First-principles data

HSE06@PBE run on Li2TaNbO6 in Cm finished: calculated band-gap energy = 4.70 eV